Relaxed structures from a DFT study of these cases:
- an O vacancy with 2 N in place of 2 O beside it near the interface of SiO2 on the polar faces of GaN
- an O vacancy near the interface of SiO2 on the polar faces of GaN

They can include metastable forms and reference structures, such as a clean host or a free molecule. Learned potentials proposed many of the starting structures, and made any amorphous part.

A periodic cell (Ga79H6N77O70Si33, charge +1, net moment 1 μB), relaxed in r2SCAN:
265
Lattice="11.4786 0 0 -0.4415 11.4701 0 0.483 -0.349 25.1699" pbc="T T T"
N 2.314 8.882 0.44
N 8.47 7.255 0.497
N 4.602 11.162 0.629
N 9.394 4.222 0.718
N 3.232 5.768 0.738
N 0.128 6.515 0.743
N 5.421 8.049 0.7
N 6.261 4.917 0.756
N 10.726 9.608 0.837
N 7.73 10.39 0.846
N 1.906 0.501 0.857
N 10.324 1.224 0.923
N 7.213 1.962 0.917
N 1.023 3.502 0.874
N 4.13 2.758 0.992
Ga 4.082 9.388 1.223
Ga 8.027 5.478 1.265
Ga 1.893 7.102 1.277
Ga 10.266 7.778 1.259
Ga 7.208 8.586 1.332
Ga 1.05 10.126 1.325
Ga 6.771 0.15 1.404
Ga 3.731 0.921 1.382
Ga 11.135 4.773 1.384
Ga 5.01 6.239 1.381
Ga 0.575 1.734 1.517
Ga 8.992 2.47 1.456
Ga 5.899 3.225 1.543
Ga 2.778 4.029 1.457
Ga 9.463 10.925 1.505
N 4.11 9.35 3.235
N 11.165 4.749 3.349
N 8.081 5.525 3.271
N 5.006 6.285 3.329
N 1.917 7.079 3.266
N 10.268 7.81 3.257
N 7.209 8.569 3.292
N 1.041 10.104 3.298
N 6.774 0.152 3.372
N 3.696 0.919 3.364
N 0.601 1.703 3.445
N 8.973 2.465 3.416
N 2.786 4.003 3.397
N 9.435 10.877 3.436
N 5.893 3.216 3.464
Ga 0.139 6.555 3.909
Ga 8.526 7.291 3.944
Ga 5.432 8.081 3.931
Ga 2.369 8.847 3.942
Ga 1.93 0.406 3.993
Ga 10.308 1.198 4.049
Ga 7.217 1.928 4.04
Ga 4.108 2.706 4.024
Ga 1.02 3.497 4.021
Ga 9.392 4.266 3.987
Ga 6.337 5.026 3.99
Ga 3.235 5.802 3.958
Ga 10.76 9.572 3.96
Ga 7.657 10.344 3.991
Ga 4.565 11.106 3.978
N 6.331 5.019 5.946
N 3.255 5.784 5.91
N 0.154 6.546 5.888
N 8.53 7.295 5.915
N 5.45 8.073 5.914
N 2.378 8.852 5.913
N 10.77 9.582 5.924
N 1.923 0.406 5.961
N 10.317 1.183 6.01
N 7.216 1.934 5.994
N 4.114 2.707 5.984
N 1.026 3.474 5.965
N 9.397 4.252 5.956
N 7.666 10.345 5.958
N 4.577 11.109 5.952
Ga 11.181 4.76 6.534
Ga 1.933 7.06 6.514
Ga 10.297 7.809 6.545
Ga 6.783 0.142 6.596
Ga 3.688 0.906 6.586
Ga 0.618 1.686 6.609
Ga 8.981 2.458 6.594
Ga 5.893 3.235 6.577
Ga 2.789 4.014 6.563
Ga 8.078 5.53 6.599
Ga 5.012 6.292 6.577
Ga 7.215 8.564 6.583
Ga 4.139 9.332 6.595
Ga 1.041 10.096 6.591
Ga 9.444 10.842 6.581
N 1.962 7.059 8.448
N 5.891 3.233 8.541
N 2.772 4.021 8.508
N 11.184 4.74 8.486
N 5.027 6.279 8.544
N 10.292 7.805 8.502
N 9.469 10.831 8.547
N 6.802 0.145 8.57
N 3.697 0.899 8.556
N 0.635 1.673 8.606
N 8.983 2.441 8.571
N 8.062 5.516 8.575
N 7.229 8.565 8.554
N 4.159 9.332 8.584
N 1.044 10.1 8.571
Ga 0.197 6.546 9.023
Ga 10.323 1.141 9.135
Ga 4.091 2.735 9.088
Ga 9.423 4.261 9.117
Ga 1.963 0.382 9.242
Ga 7.187 1.944 9.156
Ga 1.031 3.5 9.169
Ga 3.254 5.792 9.184
Ga 8.545 7.293 9.203
Ga 5.489 8.032 9.214
Ga 2.361 8.806 9.167
Ga 10.774 9.547 9.235
Ga 7.71 10.34 9.205
Ga 4.601 11.13 9.191
Ga 6.294 4.999 9.261
N 0.261 6.535 10.897
N 4.042 2.755 10.973
N 10.309 1.154 11.142
N 9.414 4.241 11.081
N 3.268 5.79 11.105
N 2.38 8.824 11.114
N 7.769 10.355 11.133
N 7.191 1.952 11.17
N 0.978 3.49 11.187
N 8.541 7.263 11.193
N 5.503 8.044 11.23
N 10.802 9.471 11.219
N 4.625 11.142 11.232
N 1.987 0.404 11.335
N 6.246 4.963 11.285
Ga 8.982 2.461 11.453
Ga 4.137 9.324 11.503
Ga 0.594 1.671 11.608
Ga 11.174 4.865 11.643
Ga 10.38 7.61 11.664
Ga 6.891 0.136 11.82
Ga 3.806 1.046 11.794
Ga 5.757 3.134 11.763
Ga 2.793 4.036 11.798
Ga 8.041 5.469 11.797
Ga 1.934 7.021 11.816
Ga 7.282 8.606 11.854
Ga 9.523 10.811 11.934
Ga 4.934 6.286 11.992
Ga 1.048 10.04 11.973
O 10.667 5.954 13.11
O 4.918 1.958 13.214
H 2.812 3.958 13.318
H 1.755 6.879 13.323
O 7.348 0.116 13.574
O 8.188 5.264 13.577
O 7.349 8.933 13.649
N 10.442 11.033 13.55
O 1.474 9.575 13.657
O 4.754 6.471 13.808
Si 9.64 5.387 14.256
Si 7.104 10.279 14.497
O 10.067 3.898 14.732
Si 4.92 2.393 14.809
O 6.003 3.619 14.835
Si 2.331 9.473 14.99
O 3.42 10.693 14.955
O 3.12 8.076 15.136
Si 9.99 11.254 15.147
Si 3.916 6.662 15.182
O 3.455 2.854 15.291
O 2.83 5.444 15.336
O 9.722 6.519 15.415
O 8.463 10.584 15.442
N 10.71 1.338 15.533
O 5.882 10.139 15.539
O 0.928 3.518 15.586
O 5.416 1.173 15.733
Si 10.887 2.975 15.825
Si 2.442 3.975 15.902
Si 4.633 11.076 15.97
O 7.374 5.723 16.078
Si 6.73 4.222 16.166
O 1.409 9.711 16.291
Si 8.556 6.778 16.499
O 7.823 3.142 16.64
O 4.808 6.709 16.571
O 8.195 8.354 16.59
O 10.399 10.161 16.558
Si 8.73 9.777 17.183
O 10.292 3.26 17.342
O 5.565 4.33 17.291
O 2.561 4.002 17.493
Si 0.349 9.714 17.478
O 4.199 10.823 17.497
O 7.56 10.791 17.692
Si 5.225 5.815 17.88
Si 8.786 3.052 17.951
O 9.086 6.39 17.969
O 0.344 8.248 18.181
O 0.68 10.893 18.53
O 8.576 1.644 18.703
O 6.552 6.263 18.738
O 9.449 9.493 18.665
Si 2.622 4.83 18.865
O 3.985 5.715 18.904
Si 4.716 -0.104 19.029
Si 7.775 0.267 18.995
O 8.31 4.186 19.02
O 1.361 5.846 18.985
Si 8.083 5.79 19.094
O 3.743 1.183 19.207
O 6.212 0.461 19.27
Si 0.874 7.323 19.438
O 2.667 3.669 19.977
O 3.878 10.106 19.987
Si 1.024 -0.126 20.111
O 2.162 8.064 20.073
Si 9.316 10.1 20.179
Si 2.969 2.118 20.302
O 7.969 10.977 20.276
O 1.505 1.389 20.405
O 8.553 6.376 20.513
O 11.154 7.107 20.527
O 10.527 11.111 20.532
Si 2.738 9.353 20.873
O 1.505 10.39 21.021
Si 9.7 7.281 21.215
O 9.294 8.842 21.176
O 3.929 2.202 21.604
O 5.288 0.058 22.355
O 3.167 8.853 22.362
Si 4.808 1.528 22.775
O 9.665 6.814 22.791
O 5.676 9.01 23.441
O 6.055 2.277 23.508
O 4.921 4.5 23.524
O 11.058 4.64 23.549
O 9.786 2.263 23.636
O 8.371 4.455 23.65
O 2.327 5.084 23.58
O 6.976 6.613 23.649
O 1.087 7.699 23.55
O 1.122 1.206 23.743
O 7.786 -0.203 23.813
O 4.274 6.943 23.818
Si 2.302 8.717 23.753
O 8.318 8.687 23.787
O 1.755 10.253 23.849
O 9.918 10.68 23.824
Ga 5.596 10.759 23.791
Ga 0.762 5.938 23.947
Si 8.535 7.101 23.919
O 3.686 1.158 23.955
Ga 6.61 4.026 23.961
Ga 10.859 0.921 24.111
Si 9.799 3.803 24.059
Si 3.779 5.413 24.108
Si 5.734 7.598 24.097
Si 8.447 10.209 24.24
Si 2.34 0.331 24.266
H 1.517 3.101 25.02
H 11.15 9.373 24.989
H 7.675 1.579 25.06
H 4.673 2.421 25.145

A periodic cell (Ga79H6N77O70Si33, charge -2), relaxed in r2SCAN:
265
Lattice="11.4786 0 0 -0.4415 11.4701 0 0.483 -0.349 25.1699" pbc="T T T"
N 2.315 8.887 0.414
N 8.472 7.243 0.501
N 4.611 11.156 0.588
N 9.397 4.221 0.68
N 6.266 4.921 0.723
N 3.238 5.773 0.703
N 0.131 6.518 0.704
N 5.426 8.055 0.674
N 1.907 0.501 0.83
N 1.029 3.508 0.832
N 10.727 9.604 0.809
N 7.738 10.397 0.827
N 10.334 1.226 0.886
N 7.217 1.965 0.874
N 4.133 2.762 0.944
Ga 4.086 9.39 1.214
Ga 3.738 0.924 1.347
Ga 8.032 5.47 1.266
Ga 1.894 7.102 1.262
Ga 10.271 7.776 1.255
Ga 7.215 8.591 1.326
Ga 1.046 10.128 1.314
Ga 6.776 0.155 1.382
Ga 8.997 2.47 1.429
Ga 2.784 4.034 1.429
Ga 11.139 4.778 1.359
Ga 5.017 6.242 1.365
Ga 0.582 1.744 1.493
Ga 5.902 3.226 1.514
Ga 9.473 10.928 1.488
N 8.086 5.533 3.243
N 1.921 7.089 3.233
N 10.274 7.816 3.232
N 4.114 9.357 3.203
N 6.78 0.161 3.33
N 3.706 0.929 3.312
N 11.171 4.765 3.305
N 5.015 6.294 3.297
N 7.216 8.574 3.268
N 1.046 10.108 3.263
N 0.611 1.718 3.403
N 8.981 2.476 3.369
N 5.901 3.23 3.418
N 2.796 4.018 3.351
N 9.444 10.885 3.401
Ga 3.242 5.814 3.944
Ga 0.144 6.564 3.91
Ga 8.535 7.297 3.943
Ga 5.438 8.089 3.923
Ga 2.372 8.857 3.935
Ga 1.941 0.413 3.964
Ga 10.317 1.209 4.027
Ga 7.224 1.94 4.011
Ga 4.117 2.718 3.997
Ga 1.028 3.517 3.992
Ga 9.403 4.276 3.968
Ga 6.345 5.034 3.984
Ga 10.768 9.58 3.951
Ga 7.664 10.354 3.975
Ga 4.572 11.118 3.959
N 1.936 0.411 5.898
N 7.222 1.951 5.933
N 4.125 2.728 5.93
N 1.037 3.51 5.907
N 9.409 4.274 5.905
N 6.347 5.035 5.92
N 3.265 5.81 5.876
N 0.159 6.567 5.868
N 8.544 7.305 5.896
N 5.458 8.087 5.88
N 2.382 8.869 5.884
N 10.78 9.595 5.889
N 7.671 10.355 5.915
N 4.585 11.124 5.905
N 10.328 1.198 5.954
Ga 2.798 4.032 6.543
Ga 11.184 4.774 6.541
Ga 1.939 7.08 6.515
Ga 6.794 0.166 6.572
Ga 3.69 0.927 6.56
Ga 0.644 1.713 6.561
Ga 8.988 2.479 6.565
Ga 5.906 3.245 6.569
Ga 8.099 5.534 6.612
Ga 5.024 6.306 6.571
Ga 10.306 7.836 6.559
Ga 7.223 8.576 6.573
Ga 4.146 9.35 6.58
Ga 1.043 10.119 6.598
Ga 9.451 10.859 6.562
N 1.966 7.089 8.434
N 6.813 0.174 8.505
N 3.699 0.935 8.485
N 0.691 1.721 8.477
N 8.994 2.467 8.481
N 5.917 3.249 8.505
N 2.796 4.051 8.457
N 11.181 4.766 8.466
N 5.042 6.302 8.518
N 10.299 7.85 8.504
N 7.234 8.569 8.519
N 4.166 9.353 8.539
N 9.465 10.85 8.49
N 8.091 5.52 8.569
N 1.038 10.126 8.559
Ga 0.193 6.567 9.027
Ga 10.386 1.201 9.057
Ga 4.107 2.756 9.056
Ga 4.602 11.178 9.144
Ga 7.24 1.962 9.175
Ga 1.047 3.51 9.183
Ga 9.438 4.222 9.175
Ga 6.312 5.011 9.249
Ga 3.262 5.808 9.165
Ga 8.557 7.305 9.21
Ga 5.492 8.056 9.209
Ga 2.37 8.846 9.167
Ga 7.699 10.363 9.165
Ga 1.953 0.445 9.269
Ga 10.759 9.611 9.269
N 10.473 1.209 10.899
N 4.064 2.79 10.932
N 0.244 6.61 10.891
N 7.221 1.976 11.123
N 1.026 3.581 11.108
N 9.433 4.178 11.121
N 3.29 5.83 11.07
N 2.423 8.848 11.117
N 7.727 10.334 11.076
N 4.641 11.205 11.096
N 2.029 0.421 11.242
N 8.553 7.261 11.179
N 5.505 8.068 11.213
N 6.263 4.985 11.259
N 10.755 9.592 11.329
Ga 4.193 9.416 11.49
Ga 11.192 4.88 11.618
Ga 3.796 1.061 11.714
Ga 9.107 2.314 11.725
Ga 5.788 3.128 11.699
Ga 10.374 7.673 11.704
Ga 9.42 11.073 11.739
Ga 6.925 0.18 11.837
Ga 2.786 4.053 11.755
Ga 8.081 5.431 11.773
Ga 1.945 7.042 11.776
Ga 7.292 8.603 11.855
Ga 1.113 10.114 11.897
Ga 4.945 6.3 11.96
Ga 0.61 1.759 12.099
N 9.006 0.906 13.045
O 10.659 6.038 13.091
O 4.928 1.987 13.19
H 2.924 4.037 13.275
H 1.747 6.876 13.279
O 6.032 10.955 13.448
O 8.202 5.252 13.568
O 7.34 8.693 13.695
O 1.311 9.667 13.66
O 4.736 6.396 13.796
Si 9.631 5.518 14.252
Si 6.888 10.042 14.465
Si 9.412 0.694 14.638
Si 4.928 2.339 14.791
O 6.031 3.552 14.897
Si 2.242 9.433 14.936
O 10.121 4.168 14.954
O 3.043 8.025 14.989
O 3.37 10.614 14.956
Si 3.847 6.622 15.124
O 8.259 10.763 15.069
O 3.482 2.823 15.331
O 2.768 5.397 15.322
O 9.599 6.751 15.317
N 10.338 1.499 15.647
O 5.415 1.074 15.684
O 0.924 3.388 15.729
O 5.845 9.957 15.726
Si 10.811 3.055 15.94
Si 2.43 3.92 15.915
Si 4.6 10.977 15.948
O 7.31 5.772 16.046
Si 6.722 4.247 16.188
O 1.394 9.537 16.3
Si 8.467 6.865 16.445
O 4.707 6.72 16.551
O 7.834 3.228 16.744
O 8.078 8.431 16.666
O 10.364 9.846 16.856
O 5.559 4.38 17.317
O 10.3 3.406 17.502
O 2.616 4.03 17.507
Si 0.36 9.587 17.501
Si 8.871 9.616 17.457
O 4.114 10.798 17.485
O 7.91 10.897 17.708
Si 5.201 5.872 17.86
O 9.05 6.413 17.888
Si 8.794 3.161 18.059
O 0.413 8.172 18.316
O 0.794 10.794 18.519
O 6.529 6.368 18.707
O 8.537 1.766 18.84
Si 2.667 4.817 18.89
O 3.999 5.75 18.936
Si 4.767 -0.163 18.999
Si 7.896 0.295 19.007
O 9.249 9.17 18.988
O 8.281 4.302 19.121
O 1.384 5.781 19.121
Si 8.067 5.91 19.075
O 6.3 0.312 19.166
O 3.867 1.168 19.239
Si 0.925 7.27 19.558
O 2.747 3.635 19.979
O 3.914 10.071 19.996
Si 1.083 -0.178 20.059
O 2.225 7.99 20.203
O 1.57 1.342 20.348
Si 3.029 2.083 20.289
Si 9.322 10.075 20.333
O 8.024 11.034 20.352
O 8.544 6.574 20.468
O 10.572 11.094 20.46
O 11.188 7.092 20.639
Si 2.782 9.339 20.907
O 1.535 10.362 21.032
Si 9.724 7.335 21.276
O 9.425 8.92 21.447
O 3.937 2.186 21.627
O 5.343 0.05 22.32
O 3.216 8.915 22.421
Si 4.832 1.499 22.768
O 9.652 6.76 22.816
O 5.728 8.99 23.388
O 6.058 2.268 23.511
O 4.926 4.494 23.492
O 11.075 4.618 23.516
O 2.338 5.086 23.544
O 1.106 7.687 23.508
O 9.805 2.255 23.594
O 8.374 4.422 23.607
O 6.984 6.592 23.645
O 1.137 1.214 23.707
O 7.802 -0.222 23.776
O 4.293 6.938 23.785
Si 2.293 8.725 23.763
O 8.326 8.666 23.819
O 1.679 10.238 23.846
Ga 5.612 10.732 23.771
O 9.926 10.678 23.797
O 3.71 1.083 23.931
Ga 6.614 4.027 23.949
Ga 0.767 5.931 23.92
Si 8.536 7.082 23.939
Si 9.807 3.793 24.029
Ga 10.874 0.917 24.09
Si 3.789 5.414 24.081
Si 5.748 7.593 24.078
Si 2.332 0.314 24.246
Si 8.461 10.201 24.23
H 7.676 1.58 25.018
H 1.52 3.108 24.979
H 11.154 9.369 24.962
H 4.687 2.433 25.099

A periodic cell (Ga79H6N77O70Si33, charge -1, net moment 1 μB), relaxed in r2SCAN:
265
Lattice="11.4786 0 0 -0.4415 11.4701 0 0.483 -0.349 25.1699" pbc="T T T"
N 2.312 8.882 0.423
N 8.469 7.237 0.508
N 4.608 11.15 0.594
N 9.394 4.217 0.69
N 6.262 4.916 0.732
N 3.235 5.769 0.711
N 0.128 6.514 0.711
N 5.422 8.049 0.681
N 1.902 0.496 0.839
N 1.025 3.504 0.84
N 10.722 9.598 0.817
N 7.735 10.392 0.836
N 10.33 1.221 0.895
N 7.213 1.96 0.883
N 4.128 2.758 0.953
Ga 4.083 9.385 1.214
Ga 3.734 0.919 1.346
Ga 8.028 5.465 1.267
Ga 1.891 7.098 1.262
Ga 10.266 7.77 1.255
Ga 7.211 8.585 1.326
Ga 1.042 10.123 1.314
Ga 6.772 0.15 1.382
Ga 8.993 2.465 1.431
Ga 2.78 4.03 1.431
Ga 11.135 4.774 1.36
Ga 5.013 6.237 1.367
Ga 0.579 1.738 1.496
Ga 5.898 3.222 1.518
Ga 9.469 10.923 1.49
N 1.917 7.083 3.24
N 10.27 7.811 3.238
N 4.109 9.352 3.21
N 6.775 0.155 3.336
N 3.702 0.924 3.319
N 11.166 4.76 3.312
N 8.081 5.527 3.251
N 5.011 6.289 3.304
N 7.211 8.569 3.274
N 1.041 10.103 3.269
N 0.606 1.713 3.411
N 8.976 2.471 3.377
N 5.895 3.224 3.427
N 2.792 4.013 3.358
N 9.439 10.88 3.408
Ga 3.238 5.809 3.942
Ga 0.139 6.56 3.907
Ga 8.53 7.291 3.941
Ga 5.433 8.084 3.92
Ga 2.367 8.852 3.933
Ga 10.763 9.575 3.948
Ga 1.937 0.408 3.96
Ga 10.312 1.204 4.024
Ga 7.218 1.935 4.009
Ga 4.112 2.712 3.997
Ga 1.023 3.513 3.99
Ga 9.397 4.271 3.966
Ga 6.34 5.029 3.983
Ga 7.658 10.349 3.971
Ga 4.567 11.113 3.957
N 1.931 0.406 5.904
N 7.216 1.945 5.939
N 4.119 2.723 5.939
N 1.031 3.506 5.913
N 9.402 4.268 5.911
N 6.341 5.029 5.926
N 3.259 5.804 5.88
N 0.153 6.562 5.873
N 8.538 7.3 5.9
N 5.451 8.081 5.884
N 2.375 8.864 5.89
N 10.775 9.59 5.894
N 7.665 10.35 5.919
N 4.578 11.119 5.912
N 10.322 1.194 5.961
Ga 0.64 1.709 6.548
Ga 2.794 4.029 6.539
Ga 11.176 4.77 6.534
Ga 1.934 7.074 6.509
Ga 6.787 0.161 6.568
Ga 3.686 0.922 6.555
Ga 8.98 2.475 6.558
Ga 5.901 3.24 6.566
Ga 8.092 5.53 6.608
Ga 5.018 6.301 6.567
Ga 10.299 7.831 6.553
Ga 7.216 8.57 6.566
Ga 4.14 9.344 6.575
Ga 1.037 10.114 6.592
Ga 9.444 10.851 6.551
N 1.96 7.081 8.434
N 6.803 0.169 8.511
N 3.692 0.929 8.493
N 0.686 1.718 8.476
N 8.985 2.459 8.483
N 5.911 3.242 8.51
N 2.79 4.048 8.462
N 11.172 4.762 8.468
N 5.035 6.294 8.521
N 10.293 7.849 8.505
N 7.228 8.563 8.518
N 4.157 9.346 8.542
N 9.457 10.845 8.489
N 8.087 5.513 8.573
N 1.031 10.124 8.567
Ga 10.375 1.194 9.02
Ga 0.185 6.567 9.018
Ga 4.103 2.754 9.055
Ga 1.04 3.515 9.149
Ga 4.593 11.166 9.136
Ga 1.952 0.438 9.242
Ga 7.231 1.956 9.172
Ga 9.428 4.215 9.171
Ga 6.307 5.005 9.246
Ga 3.258 5.807 9.164
Ga 8.55 7.3 9.205
Ga 5.487 8.049 9.201
Ga 2.362 8.835 9.156
Ga 7.69 10.354 9.153
Ga 10.75 9.605 9.263
N 10.469 1.196 10.871
N 4.059 2.788 10.935
N 0.237 6.603 10.884
N 7.219 1.96 11.133
N 1.013 3.572 11.1
N 9.426 4.161 11.125
N 3.277 5.823 11.076
N 2.404 8.845 11.11
N 7.715 10.338 11.068
N 4.609 11.188 11.1
N 8.545 7.26 11.177
N 5.497 8.062 11.209
N 2.015 0.433 11.255
N 6.258 4.976 11.257
N 10.745 9.589 11.334
Ga 4.175 9.391 11.481
Ga 11.17 4.889 11.609
Ga 3.805 1.067 11.728
Ga 9.094 2.303 11.733
Ga 5.787 3.126 11.71
Ga 10.364 7.662 11.708
Ga 9.404 11.056 11.741
Ga 6.881 0.159 11.797
Ga 0.611 1.758 11.828
Ga 2.79 4.055 11.758
Ga 8.072 5.43 11.774
Ga 1.932 7.037 11.781
Ga 7.284 8.601 11.853
Ga 1.103 10.093 11.898
Ga 4.945 6.295 11.962
N 9.147 0.913 13.06
O 10.647 6.041 13.081
O 4.911 1.994 13.193
H 2.84 3.989 13.281
H 1.723 6.899 13.284
O 6.094 11.053 13.466
O 8.193 5.261 13.565
O 7.335 8.737 13.683
O 1.319 9.717 13.666
O 4.748 6.394 13.79
Si 9.625 5.513 14.252
Si 6.911 10.088 14.466
Si 9.475 0.692 14.666
Si 4.929 2.357 14.8
O 6.038 3.564 14.88
O 10.12 4.138 14.903
O 3.068 8.052 14.945
Si 2.258 9.457 14.939
O 3.384 10.64 14.957
Si 3.863 6.645 15.12
O 8.297 10.774 15.074
O 3.483 2.852 15.324
O 2.779 5.427 15.314
O 9.618 6.735 15.323
O 5.413 1.099 15.697
N 10.417 1.497 15.659
O 0.933 3.432 15.699
O 5.862 9.995 15.716
Si 10.83 3.073 15.938
Si 2.438 3.955 15.916
O 7.324 5.78 16.039
Si 4.609 11 15.961
Si 6.727 4.259 16.179
O 1.414 9.534 16.302
O 4.721 6.749 16.541
Si 8.482 6.868 16.451
O 7.836 3.233 16.73
O 8.103 8.437 16.657
O 10.385 9.847 16.858
O 5.556 4.4 17.295
O 10.297 3.439 17.48
O 2.606 4.054 17.506
Si 0.38 9.586 17.509
Si 8.894 9.616 17.464
O 4.125 10.805 17.491
O 7.934 10.899 17.704
Si 5.208 5.892 17.852
O 9.061 6.418 17.893
Si 8.795 3.173 18.05
O 0.43 8.169 18.316
O 0.816 10.793 18.523
O 6.539 6.38 18.696
O 8.557 1.772 18.821
Si 2.678 4.832 18.898
O 4.004 5.773 18.922
Si 4.787 -0.163 19.011
Si 7.917 0.301 19.002
O 9.268 9.17 18.994
O 8.277 4.309 19.112
O 1.394 5.787 19.145
Si 8.072 5.917 19.077
O 6.322 0.314 19.158
O 3.887 1.166 19.258
Si 0.933 7.278 19.571
O 2.782 3.642 19.974
O 3.942 10.064 20
Si 1.103 -0.167 20.061
O 2.226 8.007 20.217
O 1.575 1.361 20.332
Si 3.041 2.088 20.295
Si 9.338 10.079 20.339
O 8.047 11.047 20.348
O 8.546 6.576 20.472
O 10.597 11.086 20.468
O 11.189 7.103 20.645
Si 2.8 9.351 20.916
O 1.572 10.396 21.04
Si 9.725 7.34 21.282
O 9.42 8.924 21.455
O 3.928 2.189 21.645
O 5.345 0.053 22.32
O 3.222 8.923 22.434
Si 4.829 1.496 22.778
O 9.652 6.758 22.82
O 5.727 8.986 23.396
O 6.053 2.263 23.528
O 4.925 4.492 23.499
O 11.073 4.612 23.527
O 1.11 7.679 23.512
O 9.796 2.248 23.607
O 8.372 4.424 23.619
O 2.335 5.076 23.554
O 1.135 1.212 23.718
O 6.979 6.586 23.651
O 7.8 -0.225 23.788
O 4.287 6.935 23.793
Si 2.292 8.722 23.767
O 8.323 8.659 23.83
Ga 5.61 10.729 23.768
O 9.924 10.672 23.809
O 3.711 1.068 23.943
Ga 0.766 5.925 23.921
Si 8.533 7.074 23.942
O 1.667 10.23 23.859
Si 9.803 3.789 24.036
Ga 6.612 4.023 23.952
Ga 10.871 0.912 24.093
Si 3.786 5.409 24.085
Si 5.744 7.588 24.081
Si 8.458 10.195 24.235
Si 2.327 0.307 24.251
H 7.671 1.577 25.027
H 1.516 3.103 24.987
H 11.15 9.365 24.97
H 4.686 2.43 25.107
